Relaxed structures from a DFT study of interstitial Mg at the perfect screw dislocation in BN (F-43m)

They can include metastable forms and reference structures, such as a clean host or a free molecule. Learned potentials proposed many of the starting structures, and made any amorphous part.

The defect in the perfect supercell (B288MgN288, charge +1, net moment 1 μB), relaxed in r2SCAN:
577
Lattice="13.2641 -12.5055 0 13.2641 12.5055 0 0 0 10.2107" pbc="T T T"
N 13.265 -10.939 0
B 14.736 -10.423 0.001
N 14.735 -8.859 0.002
N 10.318 -8.845 0.002
B 11.79 -8.329 0.001
B 16.201 -8.345 0.004
N 7.369 -6.765 0.001
N 11.79 -6.769 0.002
N 16.199 -6.777 0.006
B 17.652 -6.258 0.019
B 8.843 -6.247 0.001
B 13.259 -6.25 0.003
N 8.843 -4.687 0
N 13.261 -4.688 0.003
N 17.642 -4.689 0.032
B 10.316 -4.168 0.001
B 14.728 -4.165 0.007
N 5.896 -2.605 -0.001
N 10.317 -2.607 0.001
N 14.735 -2.604 0.005
N 19.149 -2.593 0.016
B 7.369 -2.088 -0.001
B 11.79 -2.088 0.002
B 16.204 -2.078 0.009
B 20.619 -1.982 0.025
N 7.369 -0.525 -0.001
N 11.791 -0.526 0.001
N 16.209 -0.517 0.005
N 25.056 -0.514 -0.001
N 20.606 -0.437 0.047
B 0.002 0.003 0
B 4.421 -0.006 -0.001
B 8.844 -0.011 -0.001
B 13.264 -0.003 0.001
B 17.681 0.011 0.008
B 22.105 0.047 0.012
N 4.42 1.559 0
N 13.266 1.56 -0.001
N 17.683 1.573 0.004
N 22.107 1.594 0.007
B 5.893 2.068 0
B 14.74 2.084 0
B 19.154 2.107 0.007
B 23.584 2.104 0.002
N 19.157 3.663 0.003
B 20.632 4.182 0.002
B 9.036 6.154 0.037
B 19.077 -4.154 0.065
N 7.326 5.736 0.058
N 8.831 7.728 0.132
B 12.527 -10.418 1.277
N 12.526 -8.855 1.278
N 16.946 -8.861 1.278
B 9.579 -8.327 1.279
B 13.996 -8.337 1.279
N 9.579 -6.767 1.278
N 13.995 -6.773 1.28
N 18.4 -6.777 1.293
B 15.459 -6.252 1.285
B 6.633 -6.246 1.276
B 11.051 -6.249 1.278
N 6.633 -4.686 1.276
N 11.052 -4.688 1.278
N 15.458 -4.688 1.289
N 19.862 -4.681 1.329
B 8.106 -4.167 1.276
B 12.523 -4.168 1.28
B 16.916 -4.162 1.301
N 3.686 -2.604 1.274
N 8.106 -2.606 1.276
N 12.526 -2.607 1.279
N 16.938 -2.599 1.29
N 21.363 -2.592 1.288
B 5.159 -2.086 1.275
B 9.58 -2.089 1.277
B 13.997 -2.084 1.281
B 18.41 -2.067 1.294
B 22.838 -2.073 1.282
N 0.738 -0.52 1.275
N 5.159 -0.523 1.276
N 9.58 -0.526 1.276
N 14 -0.522 1.279
N 18.413 -0.506 1.29
N 22.841 -0.51 1.278
B 2.211 -0.001 1.276
B 6.632 -0.008 1.276
B 11.056 -0.01 1.276
B 15.472 0.003 1.281
B 19.882 0.047 1.299
B 24.318 0.008 1.277
N 2.211 1.563 1.276
N 6.632 1.557 1.276
N 11.057 1.551 1.275
N 15.474 1.565 1.278
N 19.886 1.596 1.293
N 24.318 1.57 1.277
B 3.682 2.079 1.277
B 8.106 2.066 1.275
B 12.532 2.075 1.275
B 16.947 2.091 1.28
B 21.366 2.107 1.284
N 8.107 3.641 1.272
N 12.534 3.64 1.273
N 16.949 3.653 1.277
N 21.369 3.662 1.28
B 9.6 4.124 1.286
B 5.149 4.159 1.284
B 14.01 4.166 1.273
B 18.422 4.18 1.278
N 9.617 5.681 1.305
N 14.01 5.731 1.271
N 18.423 5.739 1.276
B 11.094 6.241 1.281
B 15.483 6.255 1.272
N 11.055 7.813 1.263
N 15.479 7.818 1.271
B 12.54 8.341 1.268
B 16.953 8.34 1.273
N 12.526 9.902 1.27
B 14.004 10.424 1.273
B 19.844 -6.256 1.355
B 21.355 -4.152 1.358
B 11.804 4.155 2.549
N 11.807 5.725 2.548
N 16.216 5.735 2.549
B 13.282 6.251 2.548
N 13.272 7.816 2.542
N 17.688 7.82 2.55
B 10.323 8.342 2.55
B 14.747 8.339 2.546
N 14.74 9.902 2.548
N 13.264 -10.941 2.553
B 14.736 -10.422 2.553
N 10.316 -8.853 2.554
N 14.736 -8.858 2.554
B 11.788 -8.334 2.554
B 16.204 -8.339 2.556
N 7.369 -6.766 2.554
N 11.787 -6.772 2.554
N 16.2 -6.773 2.56
B 13.257 -6.251 2.557
B 17.661 -6.25 2.571
B 8.842 -6.248 2.554
N 8.842 -4.687 2.553
N 13.258 -4.689 2.558
N 17.666 -4.685 2.573
B 5.897 -4.166 2.551
B 10.315 -4.168 2.554
B 14.724 -4.166 2.562
B 19.131 -4.153 2.593
N 5.896 -2.604 2.551
N 10.316 -2.607 2.553
N 14.733 -2.604 2.56
N 19.149 -2.594 2.571
N 23.58 -2.603 2.55
B 2.95 -2.083 2.55
B 7.369 -2.087 2.552
B 11.789 -2.088 2.554
B 16.203 -2.077 2.563
B 20.624 -2.065 2.569
N 2.948 -0.521 2.551
N 7.369 -0.525 2.552
N 11.791 -0.527 2.553
N 16.206 -0.516 2.56
N 20.626 -0.505 2.564
N 25.054 -0.518 2.551
B 0.001 0.002 2.552
B 4.421 -0.003 2.552
B 8.843 -0.01 2.552
B 13.264 -0.004 2.554
B 17.678 0.011 2.562
B 22.103 0.012 2.558
N 4.421 1.561 2.552
N 8.844 1.555 2.55
N 13.266 1.558 2.551
N 17.681 1.573 2.559
N 22.105 1.573 2.556
B 5.893 2.076 2.553
B 10.324 2.064 2.553
B 14.74 2.084 2.553
B 19.154 2.105 2.561
B 23.579 2.091 2.554
N 5.893 3.644 2.553
N 10.326 3.624 2.552
N 14.741 3.647 2.55
N 19.156 3.663 2.557
B 7.365 4.156 2.557
B 16.215 4.172 2.551
B 20.631 4.181 2.555
N 7.365 5.727 2.569
B 8.845 6.244 2.568
B 17.689 6.259 2.551
N 8.84 7.814 2.572
B 11.793 10.426 2.55
B 12.526 -10.419 3.829
N 12.526 -8.856 3.83
N 16.946 -8.859 3.83
B 9.578 -8.331 3.83
B 13.996 -8.336 3.83
N 9.578 -6.769 3.83
N 13.995 -6.773 3.832
N 18.415 -6.774 3.835
B 11.05 -6.25 3.83
B 15.462 -6.251 3.835
B 19.888 -6.253 3.843
B 6.632 -6.245 3.829
N 6.633 -4.685 3.828
N 11.051 -4.689 3.831
N 15.466 -4.687 3.839
N 19.888 -4.687 3.846
B 8.106 -4.167 3.829
B 12.522 -4.168 3.833
B 16.934 -4.162 3.844
B 21.371 -4.166 3.827
N 3.686 -2.603 3.826
N 8.106 -2.606 3.829
N 12.525 -2.607 3.832
N 16.942 -2.6 3.841
N 21.366 -2.599 3.837
B 5.16 -2.085 3.827
B 9.579 -2.089 3.829
B 13.997 -2.083 3.834
B 18.414 -2.071 3.843
B 22.843 -2.077 3.831
N 0.738 -0.52 3.827
N 5.159 -0.522 3.828
N 9.58 -0.527 3.828
N 13.999 -0.522 3.832
N 18.417 -0.512 3.839
N 22.842 -0.515 3.83
B 2.211 0 3.828
B 6.632 -0.007 3.828
B 11.056 -0.011 3.828
B 15.471 0.003 3.834
B 19.892 0.014 3.837
B 24.317 0.005 3.829
N 11.058 1.548 3.826
N 2.21 1.563 3.828
N 6.632 1.558 3.827
N 15.473 1.566 3.831
N 19.892 1.576 3.834
N 24.317 1.567 3.829
B 3.682 2.081 3.829
B 8.107 2.071 3.827
B 12.533 2.074 3.826
B 16.946 2.091 3.832
B 21.367 2.095 3.832
N 8.108 3.637 3.824
N 12.535 3.639 3.823
N 16.948 3.654 3.829
N 21.368 3.656 3.83
B 9.588 4.147 3.823
B 5.152 4.164 3.831
B 14.01 4.165 3.825
B 18.421 4.181 3.83
N 9.588 5.715 3.817
N 14.012 5.73 3.822
N 18.422 5.741 3.828
B 11.069 6.246 3.819
B 15.485 6.255 3.824
N 11.067 7.812 3.808
N 15.483 7.818 3.821
B 12.543 8.338 3.817
B 16.954 8.34 3.825
N 12.531 9.901 3.823
B 14.005 10.424 3.825
N 8.854 7.807 5.044
N 13.264 -10.94 5.105
B 14.736 -10.422 5.105
N 10.316 -8.852 5.106
N 14.736 -8.857 5.106
B 11.788 -8.333 5.106
B 16.205 -8.339 5.105
N 7.368 -6.766 5.105
N 11.788 -6.771 5.107
N 16.204 -6.773 5.107
B 13.257 -6.251 5.107
B 17.672 -6.253 5.106
B 8.842 -6.248 5.105
N 8.842 -4.687 5.106
N 13.26 -4.688 5.109
N 17.681 -4.687 5.117
B 5.897 -4.166 5.104
B 10.315 -4.168 5.106
B 14.729 -4.165 5.111
B 19.154 -4.162 5.115
N 5.896 -2.605 5.104
N 10.316 -2.607 5.106
N 14.735 -2.603 5.112
N 19.158 -2.601 5.121
N 23.584 -2.604 5.099
B 2.95 -2.083 5.103
B 7.369 -2.088 5.104
B 11.789 -2.088 5.107
B 16.206 -2.078 5.113
B 20.631 -2.075 5.119
N 2.948 -0.521 5.104
N 7.369 -0.526 5.104
N 11.791 -0.527 5.106
N 16.208 -0.517 5.111
N 20.63 -0.509 5.111
N 25.055 -0.518 5.104
B 0.001 0.002 5.104
B 4.421 -0.004 5.104
B 8.843 -0.01 5.103
B 13.264 -0.003 5.107
B 17.68 0.009 5.111
B 22.105 0.011 5.107
N 4.421 1.561 5.104
N 8.844 1.551 5.101
N 13.266 1.559 5.105
N 17.682 1.572 5.108
N 22.105 1.573 5.106
B 5.893 2.075 5.103
B 10.323 2.064 5.098
B 14.739 2.084 5.106
B 19.154 2.104 5.104
B 23.58 2.092 5.106
N 5.893 3.642 5.103
N 10.327 3.62 5.09
N 14.741 3.648 5.103
N 19.156 3.662 5.104
B 7.368 4.154 5.1
B 11.801 4.154 5.094
B 16.215 4.173 5.104
B 20.631 4.181 5.105
N 7.37 5.723 5.099
N 11.806 5.719 5.088
N 16.216 5.735 5.102
B 8.856 6.231 5.085
B 13.281 6.25 5.094
B 17.688 6.259 5.104
N 13.287 7.815 5.087
N 17.688 7.82 5.103
B 10.339 8.335 5.077
B 14.752 8.339 5.095
N 14.742 9.902 5.101
B 11.795 10.425 5.101
B 21.421 -4.209 6.312
N 9.604 5.663 6.343
N 11.116 7.807 6.332
B 12.527 -10.417 6.381
N 12.527 -8.854 6.382
N 16.944 -8.862 6.381
B 9.579 -8.327 6.381
B 13.996 -8.336 6.381
N 9.579 -6.767 6.382
N 13.996 -6.772 6.383
N 18.411 -6.78 6.377
B 15.461 -6.252 6.38
B 6.632 -6.246 6.381
B 11.051 -6.249 6.383
N 6.633 -4.686 6.381
N 11.052 -4.688 6.383
N 15.47 -4.688 6.387
N 19.909 -4.702 6.391
B 8.106 -4.167 6.381
B 12.523 -4.167 6.384
B 16.938 -4.162 6.385
N 3.686 -2.604 6.38
N 8.106 -2.606 6.381
N 12.526 -2.606 6.385
N 16.948 -2.601 6.391
N 21.38 -2.602 6.4
B 5.159 -2.086 6.38
B 9.579 -2.088 6.382
B 13.998 -2.083 6.386
B 18.42 -2.073 6.39
B 22.847 -2.075 6.38
N 0.739 -0.519 6.379
N 5.158 -0.524 6.38
N 9.58 -0.526 6.381
N 14 -0.521 6.385
N 18.419 -0.511 6.387
N 22.844 -0.508 6.382
B 2.211 -0.001 6.38
B 6.631 -0.009 6.379
B 11.055 -0.009 6.381
B 15.472 0.003 6.386
B 19.886 0.044 6.373
B 24.32 0.009 6.381
N 2.21 1.562 6.381
N 6.631 1.553 6.379
N 11.057 1.552 6.378
N 15.474 1.565 6.383
N 19.888 1.594 6.374
N 24.319 1.571 6.381
B 3.681 2.078 6.38
B 8.106 2.066 6.375
B 12.531 2.076 6.379
B 16.947 2.091 6.383
B 21.367 2.106 6.379
N 8.108 3.625 6.371
N 12.533 3.64 6.375
N 16.948 3.653 6.381
N 21.369 3.662 6.38
B 9.595 4.131 6.358
B 5.149 4.156 6.376
B 14.008 4.166 6.377
B 18.422 4.18 6.381
N 14.009 5.731 6.374
N 18.423 5.739 6.38
B 6.622 6.236 6.357
B 11.078 6.232 6.354
B 15.482 6.255 6.377
N 15.48 7.818 6.377
B 12.559 8.335 6.356
B 16.953 8.339 6.379
N 12.532 9.902 6.376
B 14.005 10.424 6.378
N 9.007 7.67 7.389
B 17.65 -6.263 7.64
B 19.144 -4.166 7.639
N 20.613 -0.436 7.632
N 10.326 3.625 7.649
B 7.364 4.131 7.636
B 11.802 4.155 7.649
N 7.348 5.691 7.623
N 11.806 5.722 7.643
B 8.881 6.211 7.6
B 13.28 6.251 7.648
N 13.274 7.815 7.649
B 10.365 8.297 7.577
N 13.265 -10.939 7.657
B 14.736 -10.423 7.657
N 14.735 -8.858 7.658
N 10.319 -8.845 7.658
B 11.791 -8.329 7.658
B 16.201 -8.345 7.655
N 7.369 -6.765 7.658
N 11.79 -6.769 7.659
N 16.197 -6.776 7.655
B 8.842 -6.247 7.658
B 13.259 -6.249 7.659
N 8.843 -4.687 7.658
N 13.262 -4.688 7.661
N 17.683 -4.691 7.665
B 5.896 -4.167 7.657
B 10.315 -4.168 7.659
B 14.731 -4.165 7.662
N 5.896 -2.605 7.657
N 10.316 -2.607 7.659
N 14.736 -2.604 7.663
N 19.17 -2.599 7.681
N 23.567 -2.603 7.654
B 2.949 -2.084 7.656
B 7.369 -2.088 7.657
B 11.789 -2.087 7.66
B 16.207 -2.078 7.665
B 20.627 -1.961 7.673
N 2.947 -0.523 7.656
N 7.369 -0.526 7.657
N 11.791 -0.526 7.659
N 16.21 -0.517 7.663
N 25.057 -0.514 7.656
B 0.002 0.003 7.655
B 4.42 -0.007 7.656
B 8.843 -0.01 7.657
B 13.264 -0.003 7.659
B 17.682 0.01 7.663
B 22.112 0.048 7.652
N 4.418 1.555 7.657
N 8.844 1.554 7.656
N 13.266 1.56 7.657
N 17.684 1.572 7.66
N 22.109 1.594 7.655
B 5.89 2.066 7.654
B 10.323 2.066 7.653
B 14.74 2.084 7.658
B 19.155 2.106 7.658
B 23.585 2.104 7.657
N 5.887 3.628 7.654
N 14.74 3.648 7.656
N 19.157 3.662 7.658
B 16.215 4.172 7.657
B 20.632 4.182 7.658
N 16.215 5.735 7.655
B 17.688 6.258 7.656
N 17.687 7.819 7.656
B 14.746 8.338 7.653
N 14.739 9.901 7.655
B 11.789 10.425 7.655
Mg 21.488 -3.903 8.662
B 19.758 -6.359 8.803
B 12.532 -10.408 8.934
N 16.936 -8.875 8.935
N 12.531 -8.849 8.935
B 9.58 -8.325 8.935
B 13.998 -8.334 8.935
N 9.58 -6.766 8.935
N 13.998 -6.771 8.937
N 18.365 -6.824 8.926
B 15.463 -6.251 8.937
B 6.633 -6.246 8.934
B 11.052 -6.248 8.935
N 6.633 -4.686 8.934
N 11.053 -4.687 8.936
N 15.469 -4.688 8.939
B 8.106 -4.167 8.934
B 12.524 -4.167 8.937
B 16.93 -4.161 8.946
N 3.685 -2.604 8.932
N 8.106 -2.606 8.934
N 12.527 -2.606 8.937
N 16.945 -2.602 8.943
B 5.159 -2.086 8.933
B 9.58 -2.088 8.934
B 13.998 -2.083 8.938
B 18.415 -2.072 8.95
B 22.84 -1.967 8.943
N 0.736 -0.521 8.933
N 5.158 -0.524 8.933
N 9.58 -0.526 8.934
N 14.001 -0.522 8.937
N 18.42 -0.509 8.942
N 22.88 -0.438 8.936
B 2.209 -0.003 8.933
B 6.632 -0.009 8.933
B 11.056 -0.009 8.934
B 15.473 0.003 8.938
B 19.885 0.048 8.945
B 24.334 0.04 8.933
N 2.207 1.558 8.934
N 6.632 1.556 8.933
N 11.057 1.552 8.933
N 15.475 1.565 8.936
N 19.89 1.594 8.939
N 24.33 1.591 8.935
B 3.676 2.07 8.933
B 8.107 2.064 8.931
B 12.532 2.076 8.932
B 16.948 2.091 8.936
B 21.369 2.11 8.937
N 8.109 3.641 8.928
N 12.533 3.641 8.93
N 16.949 3.653 8.934
N 21.369 3.664 8.935
B 5.131 4.126 8.928
B 9.603 4.131 8.924
B 14.008 4.167 8.931
B 18.422 4.18 8.935
N 9.626 5.691 8.927
N 14.008 5.731 8.929
N 18.423 5.739 8.933
B 11.093 6.236 8.917
B 15.482 6.255 8.931
N 11.053 7.803 8.914
N 15.479 7.818 8.931
B 12.539 8.339 8.923
B 16.952 8.339 8.932
N 12.524 9.9 8.93
B 14.003 10.423 8.93
N 19.766 -4.785 9.023
N 21.353 -2.208 8.971
B 7.678 7.058 9.671
B 5.897 -4.167 10.21
N 23.563 -2.6 10.204
B 2.95 -2.084 10.208
N 2.948 -0.522 10.209
N 8.844 1.555 10.209
B 10.324 2.064 10.209
N 5.894 3.642 10.209
N 10.326 3.626 10.209
N 14.741 3.648 10.208
B 7.372 4.119 10.202
B 11.805 4.154 10.207
B 16.215 4.172 10.21
N 11.807 5.724 10.206
N 16.215 5.735 10.208
B 13.281 6.251 10.205
B 17.689 6.258 10.209
N 13.268 7.816 10.202
N 17.688 7.819 10.208
B 10.348 8.341 10.194
B 14.745 8.339 10.205
N 14.738 9.901 10.207
B 11.792 10.428 10.205
